Computed values

| formula | symmetry | case | method | remark | result |
|---|---|---|---|---|---|
| alpha-quartz SiO₂ | P3₂21 | pair made of a C-on-Si substitution and K in an interstitial position, charge state 0, C1 symmetry | PBEsol at r²SCAN's lattice | - | defect bond length d_C-O (shortest) 1.323 angstrom |
| bare Mo(110) surface | - | C atom (in CO; bonded to O, and to 3 Mo of the surface; one of 2 alike) of the adsorbed product of the step Co(C5H5)(CO)* → Co(C5H5)* + CO* (earlier: CoCp(CO)2 dissociates at its bond to CO), surface coverage 0.89 nm⁻² | r²SCAN+rVV10 | the product may have lower forms | d_C-O 1.27 angstrom; shortest C(adsorbate)–Mo(surface) bond length 1.96 angstrom; longest adsorbate–surface C–Mo bond 2.33 angstrom; vertical offset Δz from the highest non-H atom of the pre-adsorption surface 1.4 angstrom |